DFT results

At the r²SCAN+rVV10 level, the reaction MoCl5 → MoCl4* + Cl* on bare Rh(111) (0.99 nm² cell) (remark: r2SCAN+rVV10's magnetism here may be an artefact) shows a net Bader charge of the reacting Rh atom at the TS of 0.09 e, a net Bader charge of the reacting Mo atom at the TS of 1.58 e and a net Bader charge of the reacting Cl atom at the TS of -0.44 e.